Calculated properties

With r2SCAN+U, we obtain for Ho2NiB4O10 [P2_1/c, #14] a formation energy of -3.0 eV/atom.

With r²SCAN, we obtain for L12 Ni3Si a formation energy of -0.4 eV/atom. In the lab, Ni3Si (Pm-3m) shows a formation enthalpy of -149 kJ/mol (298 K).

Calculations on Ca2GaTaO6 [P21/c] with r²SCAN yield a formation energy of -3.0 eV/atom.

With r²SCAN, we obtain for SnNb3S6 [P6_322, #182] a formation energy of -1.2 eV/atom.

With r²SCAN, we obtain for AgGeTaO5 [C2/c, #15] a formation energy of -2.1 eV/atom.

With r²SCAN, we obtain for Ca2MgPN [P4/mmm, #123] a formation energy of -1.1 eV/atom.

Calculations on KZnP [P63/mmc] with r²SCAN yield a formation energy of -0.6 eV/atom.

With r²SCAN, we obtain for YSc3S6 [P2_1/m, #11] a formation energy of -2.2 eV/atom.

Calculations on NaSmS2 [R-3m, #166] with r²SCAN yield a formation energy of -2.1 eV/atom.

Calculations on In2TeSe4 [I4/m] with r2SCAN+rVV10 yield a formation energy of -0.5 eV/atom.

With r²SCAN, we obtain for Ba2CrNbS6 [C2/m] a formation energy of -1.6 eV/atom.

With r²SCAN, we obtain for ScGa2AlO6 [C2/c, #15] a formation energy of -2.8 eV/atom.